First-principles data

At the HSE06 level, high-temperature hexagonal barium aluminate (+0.75% strain applied along the [1-100] axis) shows a calculated bandgap of 5.6 eV. In the lab, unstrained BaAl2O4 (P63) shows a band gap of 5.8 eV (approximate).
According to HISS, Ti2Te (P63/mmc, #194) (with the lattice vectors of Pt2Te) has a calculated bandgap of 0.0 eV.
At the DSH level, ZrO2 (Pca21) (-0.5% biaxial strain in the (010) plane) shows a calculated bandgap of 6.5 eV. When unstrained ZrO2 (phase not stated) is measured, the band gap is 5.8 eV.
According to HSE06, CuAg8 (I4/mmm) has a calculated bandgap of 0.0 eV.